Computed values

PET-OMAD-S (machine-learned potential) run on ZrPd₂Zn in P6₃/mmc finished: formation energy per atom = -0.7 eV per atom
DFT-r2SCAN run on Au₄AgSn₃ in Pmm2, ε_[001] = -2%, uniaxial finished: unit-cell parameter a = 4.370 Å, b = 5.686 Å, lattice parameter c = 7.131 Å, density ρ = 11.73 g cm⁻³, mean NN distance = 2.816 Å, shortest bond length from Ag to its first coordination sphere = 2.822 Å
DFT-r2SCAN run on SrLa₂Hg₃ in P4/mmm, under +3% shear between [100] and [001] finished: lowest Γ-point phonon frequency excluding acoustic modes (imaginary reported as negative) = 38.15 cm^-1
DFT-HSE06 run on KLi₂P in R3̄m finished: formation energy per atom = -0.6 eV per atom